When CuIr (Pm-3m) is calculated with PBEsol, the enthalpy of formation is 0.32 eV/atom.
We ran PBEsol on TiTa4Mo (F-43m) and found that its lowest optical phonon frequency at Γ (imaginary shown as negative) is 67.45 1/cm.
When PdNiCo2 (P4/nmm) is calculated with GAM, the magnetization M is 1.16 μB/atom.
When cesium hexafluoromanganate(IV) (Cs2MnF6) (P-3m1) is calculated with vdW-DF-cx, the magnetization M is 0.33 μB/atom.
We ran r²SCAN on Ga2SrP2 (P6_3/mmc) and found that its bulk modulus B0 is 68 GPa.
When Ga3InP2Sb2 (Cc) is calculated with PBEsol, the total-energy difference E − E(ordered Cmm2) is 6.065 meV per atom.
We ran r²SCAN on Ti2CrTe4 (C2/m) (spins parallel) and found that its magnetization M is 0.30 μB/atom.
We ran HSE06+D3(BJ) on Ti2TaS2Se4 (Cm) and found that its enthalpy of formation is -1.26 eV/atom.